Calculated properties

evGW0 gives As₄Se₃ (Pnma) a computed bandgap energy of 2.60 eV.